First-principles data

DD-PBE0 predicts that C$_{8}$H$_{8}$Br$_{4}$ (space group P2$_{1}$/c, no. 14) (under 1.5 GPa) has a computed bandgap energy of 5.48 eV.

r²SCAN gives Au7Ag (space group Fm-3m) a computed bandgap energy of 0.00 eV.